DFT results

## CaY5Ag3 (Amm2)
LDA results
remark: doubtful: it includes the strain energy of another functional's geometry
excess enthalpy over a mechanical mixture of P-62m Ca2Ag and P-62m Y2Ag: 25.22 meV per atom